Calculated properties

| Compound | System | Method | Remark | Result |
|---|---|---|---|---|
| a free-standing (101) film of 6 cation layers cut from polar orthorhombic (Pca21) ZrO2 | polar axis c, with 3 H2O taken up on each face and 1 × (H⁺ taken off on the positive face and H⁺ added on the negative face) per 37 Å² cell | HSE06 on r2SCAN+rVV10 geometries | not checked against measurements | surface energy (mean of both faces, relative to the crystal and free H2O at 0 K) -0.03 J/m²; energy relative to the bulk monoclinic (P21/c) phase and free H2O at 0 K 49.8 meV per cation; energy of the crystal that it was cut from relative to the bulk monoclinic (P21/c) phase 62.7 meV per cation; energy change from the bare film (per cell, taking up H2O, negative if favorable) -7.968 eV |
| freestanding (001)-oriented tetragonal HfO2 (P42/nmc) thin film with a thickness of 6 cation layers | indexed on a 3.6 × 3.6 × 5.2 Å cell, at +3% biaxial strain, bare, held to its symmetry | r2SCAN+rVV10 | not checked against measurements; keeps its phase only while its symmetry is held | surface energy (mean of both faces, relative to the equally strained crystal) 1.76 J/m²; energy relative to the bulk monoclinic (P21/c) phase without strain 732.8 meV per cation; energy above the lowest structure found for this film 141 meV per cation; magnitude of the difference between its faces' vacuum levels 0.00 eV |
| a free-standing (101) film of 5 cation layers cut from tetragonal (P42/nmc) Hf0.5Zr0.5O2 | indexed on a 3.6 × 3.6 × 5.2 Å cell, Hf and Zr in alternate planes, with 3 NH3 taken up on each face per 45 Å² cell | r2SCAN on r2SCAN+rVV10 geometries | not checked against measurements; it may have no barrier to the lower form; only metastable | surface energy (mean of both faces, relative to the crystal and free NH3 at 0 K) 0.35 J/m²; energy relative to the bulk monoclinic (P21/c) phase and free NH3 at 0 K 214.0 meV per cation; energy change from the bare film (per NH3 taken up, negative if favorable) -0.864 eV |